Within r2SCAN+rVV10, the (10-2) LaIn₃I₆ surface (P2₁/c) is found to have a surface energy of 0.19 J/m2.
Within HSE06+D3, MgZn₂S₃ (Cmc2₁) is found to have a volume of 20.1 Å³/atom.
MgZnSnO4 (P4322) was studied in r2SCAN, where its density equals 5.64 g/cm³, its energy above competing phases equals -16 meV/atom and its cohesive energy equals 4.68 eV/atom.
VNi₅Pt₆ (Cmmm) was studied in r2SCAN, where its energy of formation equals -0.26 eV/atom.
Pd4SiAs (Pnma) was studied in r2SCAN, where its energy of the cheapest swap of two unlike atoms equals 0.48 eV.
Within r2SCAN, Fe₂Ir (Cmcm) is found to have a density of 12.92 g/cm³, an energy above competing phases of 19 meV/atom, a cohesive energy of 5.63 eV/atom and a states at Fermi level of 0.41 per eV per atom.
Within r2SCAN, the (150) Nd₂CuSn₆ surface (Cmmm) is found to have a surface energy of 0.89 J/m2.
Within r2SCAN+rVV10, Bi₄GeSe₄ (P-3m1) is found to have a surface energy of the lowest termination of the easiest face of 0.27 J/m².